r²SCAN+rVV10 predicts that Sb_6 cluster on TiN(111) with O at 100% of the next-layer N sites (lowest-energy 2D structure, lying flat) (remark: an idealized termination; the flat form isn't level) has a minimum intra-cluster Sb-Sb bond length of 2.72 Å, a distance to the nearest surface O atom of 2.15 Å, a Q_Bader of the cluster of 1.56 e, a Hirshfeld-partitioned net spin moment on the supported cluster of 0.0 Bohr magnetons and an E_adh (vs. isolated cluster at its as-adsorbed geometry, positive if bound) of 2.11 eV. r²SCAN+rVV10 predicts that a 4-atom Sb cluster on bare Ge(100), with buckled dimers (p(2×2)) (lowest heaped or upright form) has a minimum intra-cluster Sb-Sb bond length of 2.84 Å, a distance to the nearest surface Ge atom of 2.64 Å, a Q_Bader of the cluster of 0.13 e, a Hirshfeld-partitioned net spin moment on the supported cluster of 0.0 Bohr magnetons and an E_adh (vs. isolated cluster at its as-adsorbed geometry, positive if bound) of 6.04 eV.